First-principles data

Ir2Ti2Ca (I4/mmm), (100) face, t_film = 4.2 Å by BLYP -> electronic density of states near the Fermi level (within about 0.2 eV) 1.164 states/eV per atom
Ti3Te2 (I4/mmm), 2D sheet, 2 layers thick by mBEEF -> electronic density of states near the Fermi level (within about 0.2 eV) 0.729 states/eV per atom
NiRb3O2, (100)-cut slab, film thickness ~9 Å by DFT (r2SCAN) -> electronic density of states near the Fermi level (within about 0.2 eV) 0.407 states/eV per atom, spin polarisation in the vicinity of the Fermi level -98.20 %, largest atomic spin magnetic moment 0.941 μB
IrRhAl4 (C2/m) by hybrid DFT (HSE06) -> electronic density of states near the Fermi level (within about 0.2 eV) 0.147 states/eV per atom
AuYSi, (001)-cut slab, ~12 Å thick, indexed on the ordered crystal's axes by DFT (r2SCAN) -> electronic density of states near the Fermi level (within about 0.2 eV) 0.538 states/eV per atom
CoMo5Ta6 (Immm), (001) face, t_film = 13.5 Å by HISS -> electronic density of states near the Fermi level (within about 0.2 eV) 0.516 states/eV per atom
TiNb2Cu (P4mm), (110) surface, 9.2 Å film by hybrid DFT (HSE06) -> electronic density of states near the Fermi level (within about 0.2 eV) 0.703 states/eV per atom
LaN2 (C2/c), (010) face, t_film = 4.1 Å by optPBE-vdW -> electronic density of states near the Fermi level (within about 0.2 eV) 0.903 states/eV per atom
Ti2CO, (110)-cut slab, t ≈ 8 Å, outermost Ti atoms replaced with Ni by DFT (r2SCAN) -> electronic density of states near the Fermi level (within about 0.2 eV) 0.465 states/eV per atom
AlCuRhSc (F-43m), (110) face, t_film = 6.5 Å by DFT (LDA) -> electronic density of states near the Fermi level (within about 0.2 eV) 0.643 states/eV per atom
Zr3Se4 (C2/m) by r2SCAN+SOC -> electronic density of states near the Fermi level (within about 0.2 eV) 0.533 states/eV per atom
USi3 (Pm-3m), (111) face, t_film = 11.5 Å by DFT (r2SCAN) -> electronic density of states near the Fermi level (within about 0.2 eV) 0.928 states/eV per atom